DFT results

* amorphous indium-gallium oxide (1:2 In:Ga), In atom (bonded to 5 O at 2.10 to 2.26 Å), non-defective cell, melt-quench realization 8: HSE06 on r²SCAN geometries (remark: such values missed their lab check, which had only other elements; a learned potential made the glass) quadrupole coupling constant C_Q of ¹¹⁵In 161 MHz
* amorphous indium-zinc oxide (2:1 In:Zn), In atom (bonded to 5 O; to 6 O without the defect; 2.55 Å from the defect) at an O vacancy holding one H (charge -1; as H on metal; the missing O was bonded to 3 In and 1 Zn; nearest metals In at 1.9 Å, In at 2.1 Å, In at 2.6 Å, Zn at 2.7 Å and In at 2.9 Å): LAK on r²SCAN geometries (remark: such values missed their lab check, which had only other elements; a learned potential made the glass; it may ionize in a larger cell; metals trap two of the electrons, and in HSE06 such forms are almost never as stable as charge +1) quadrupole coupling constant C_Q of ¹¹⁵In -204 MHz
* amorphous In-Ga-Zn-O (In:Ga:Zn = 10:1:1), In atom (bonded to 5 O at 2.05 to 2.23 Å), non-defective cell, melt-quench realization 6: HSE06 on r²SCAN geometries (remark: such values missed their lab check, which had only other elements; a learned potential made the glass) quadrupole coupling constant C_Q of ¹¹⁵In 345 MHz
* amorphous indium-zinc oxide (5:1 In:Zn), In atom (bonded to 6 O; 3.25 Å from the defect) at an O vacancy holding one H (charge +1; as H on metal; the missing O was bonded to 4 In; nearest metals In at 2.0 Å, In at 2.4 Å, In at 2.5 Å, In at 2.7 Å and Zn at 3.1 Å): HSE06 on r²SCAN geometries (remark: such values missed their lab check, which had only other elements; a learned potential made the glass) quadrupole coupling constant C_Q of ¹¹⁵In -67 MHz
* amorphous In-Ga-Zn-O (In:Ga:Zn = 2:1:3), In atom (bonded to 6 O; 2.50 Å from the defect) at interstitial H (charge -1; as a hydroxyl; nearest metals Zn at 2.3 Å, In at 2.5 Å, Zn at 2.6 Å, In at 2.8 Å and In at 2.8 Å): LAK on r²SCAN geometries (remark: such values missed their lab check, which had only other elements; a learned potential made the glass; it may ionize in a larger cell; metals trap two of the electrons, and in HSE06 such forms are almost never as stable as charge +1; the sign means little, as η is near 1) quadrupole coupling constant C_Q of ¹¹⁵In 68 MHz
* amorphous indium-gallium oxide (2:1 In:Ga), In atom (bonded to 6 O at 2.12 to 2.25 Å), non-defective cell, melt-quench realization 8: HSE06 on r²SCAN geometries (remark: such values missed their lab check, which had only other elements; a learned potential made the glass) quadrupole coupling constant C_Q of ¹¹⁵In -127 MHz
* amorphous In-Ga-Zn-O (In:Ga:Zn = 4:1:1), In atom (bonded to 4 O; to 5 O without the defect; 2.51 Å from the defect) at an O vacancy holding one H (charge +1; as H on metal; the missing O was bonded to 4 In; nearest metals In at 2.1 Å, In at 2.3 Å, In at 2.5 Å, In at 2.6 Å and Ga at 3.3 Å): LAK on r²SCAN geometries (remark: such values missed their lab check, which had only other elements; a learned potential made the glass) quadrupole coupling constant C_Q of ¹¹⁵In -258 MHz
* amorphous In-Ga oxide (In:Ga = 3:1), In atom (neighbours O at 2.05, 2.15, 2.21, 2.25 and 2.32 Å; H at 1.94 Å; nearest metal In at 3.01 Å; 1.94 Å from the defect) at an O vacancy holding one H (charge +1; as H on metal; the missing O was bonded to 4 In; nearest metals In at 2.2 Å, In at 2.4 Å, In at 2.6 Å, In at 2.7 Å and Ga at 2.9 Å): r²SCAN (remark: such values missed their lab check, which had only other elements; a learned potential made the glass) quadrupole coupling constant C_Q of ¹¹⁵In -224 MHz, EFG asymmetry parameter η 0.49
* amorphous In-Ga-Zn-O (In:Ga:Zn = 3:2:1), In atom (bonded to 6 O at 2.12 to 2.40 Å), non-defective cell, melt-quench realization 3: r²SCAN (remark: such values missed their lab check, which had only other elements; a learned potential made the glass) quadrupole coupling constant C_Q of ¹¹⁵In 159 MHz, EFG asymmetry parameter η 0.50
* amorphous In2O3, In atom (bonded to 5 O at 2.10 to 2.20 Å), non-defective cell, melt-quench realization 7: r²SCAN (remark: such values missed their lab check, which had only other elements; a learned potential made the glass) quadrupole coupling constant C_Q of ¹¹⁵In 154 MHz, EFG asymmetry parameter η 0.31
* amorphous In-Zn oxide (In:Zn = 1:2), In atom (bonded to 6 O; 3.36 Å from the defect) at an O vacancy holding one H (charge +1; as H on metal; the missing O was bonded to 2 In and 2 Zn; nearest metals Zn at 1.9 Å, In at 2.3 Å, Zn at 2.6 Å, In at 2.7 Å and Zn at 3.1 Å): LAK on r²SCAN geometries (remark: such values missed their lab check, which had only other elements; a learned potential made the glass) quadrupole coupling constant C_Q of ¹¹⁵In 164 MHz
* amorphous In-Zn oxide (In:Zn = 1:3), In atom (bonded to 5 O; 3.97 Å from the defect) at interstitial H (charge -1; as H on metal; nearest metals Zn at 1.6 Å, Zn at 1.7 Å, In at 3.0 Å, Zn at 3.0 Å and In at 3.1 Å): HSE06 on r²SCAN geometries (remark: such values missed their lab check, which had only other elements; a learned potential made the glass; the structure isn't a minimum in HSE06; usually not the lowest form at this charge) quadrupole coupling constant C_Q of ¹¹⁵In 109 MHz
* amorphous In-Ga oxide (In:Ga = 1:1), In atom (bonded to 6 O; 3.88 Å from the defect) at interstitial H (charge -1; as H on metal; nearest metals Ga at 1.5 Å, In at 2.0 Å, In at 2.8 Å, Ga at 3.1 Å and In at 3.5 Å): HSE06 on r²SCAN geometries (remark: such values missed their lab check, which had only other elements; a learned potential made the glass; usually not the lowest form at this charge) quadrupole coupling constant C_Q of ¹¹⁵In 320 MHz
* amorphous In-Ga-Zn oxide (In:Ga:Zn = 2:3:1), In atom (bonded to 6 O; 3.54 Å from the defect) at interstitial H (charge -1; as H on metal; nearest metals Ga at 1.7 Å, Zn at 1.8 Å, Ga at 2.7 Å, Ga at 3.1 Å and In at 3.2 Å): LAK on r²SCAN geometries (remark: such values missed their lab check, which had only other elements; a learned potential made the glass; usually not the lowest form at this charge) quadrupole coupling constant C_Q of ¹¹⁵In -234 MHz